According to r2SCAN linear response, Monte Carlo, Fe4CoSi (P4/mmm) (transition: Néel) has a T_N (linear response) of 1789 K.